First-principles data

Q: What does r2SCAN+rVV10 give for a top Sn atom (originally bonded to 6 F) carrying 4 SCH3 (the surface has 4 F fewer) on (001)-oriented SnF4 surface (1.65 nm² cell) (remark: a state may be metastable)?
A: The Bader charge on Sn is 1.68 e, the total Bader charge on the ligands is -0.85 e, the outward displacement Δz of the tin atom is 2.32 Å, the shortest Sn-surface bond distance, d_min is 2.19 Å and the remaining back-bond count of the Sn atom to the surface is 1.

Task: estimate the r2SCAN+rVV10 result for tin on the magnesium site in tetragonal ordered Mg0.5Zn0.5Se (P-4m2) (an ordered alloy).
Answer: Bader charge on Sn for defect charge state q = +2 1.32 e, Bader charge on Sn for defect charge state q = +1 1.07 e and Bader charge on Sn for defect charge state q = 0 0.89 e

Task: estimate the r2SCAN result for tin on the arsenic site in cubic ordered Ga0.875Al0.125As (F-43m) (an ordered alloy, on the 16e site with 4 Ga neighbours at a mean 2.46 Å).
Answer: Bader charge on Sn for defect charge state q = 0 -0.07 e and Bader charge on Sn for defect charge state q = -1 -0.11 e